Computed values

Formula  Space group  Case  Functional  Remark  Substitution energy [eV]
Pd-Ni-In compound PdNiIn4  Fmmm, orthorhombic  In-site Zn, 1-in-16 replacement  r2SCAN+SOC  doubtful: it includes the strain energy of another functional's geometry  0.20